Computed values

At the r²SCAN+rVV10 level, orthorhombic BeBr2 (beryllium dibromide) (space group No. 72) shows an rms atomic displacement of beryllium per Cartesian direction at 298 K of 0.160 angstrom and an rms atomic displacement of bromine per Cartesian direction at 298 K of 0.169 angstrom.